Calculated properties

formula & symmetry & system & functional & remark & result \\
\hline
Zr3CN2 & P6322 & - & PBE & - & average DOS within approximately ±0.4 eV of the Fermi level 0.307 states/eV per atom \\
Nb3V3Ga2 & R32 & - & PBEsol & doubtful: it includes the strain energy of another functional's geometry & formation enthalpy -0.16 eV per atom \\
(001)-oriented Hf$_{3}$Zr$_{2}$ surface & C2/m & 21.7 Å thick & LDA & - & workfunction 3.31 eV \\
Ga$_{3}$TeSe$_{2}$ & Cm & sheet, layer number N = 1 & PBE0@PBE & - & computed lowest direct bandgap 3.286 eV \\
CSi$_{3}$ & P2$_{1}$/m & - & r²SCAN & - & computed band gap E$_{g}$ 0.00 eV \\
SrCa$_{2}$F$_{6}$ & I4/mmm & - & PET-MAD-S 1.6 (machine-learned potential) & without LO-TO splitting & maximum zone-center phonon frequency (no LO-TO splitting) 405 cm⁻¹ \\
(010)-oriented orthorhombic lanthanum tantalate surface & - & 22.5 Å thick & PBE & - & electron affinity χ 2.77 eV \\
palladium ditelluride & Pa$\bar{3}$ & - & PBEsol & doubtful & computed HOMO-LUMO gap 0.110 eV \\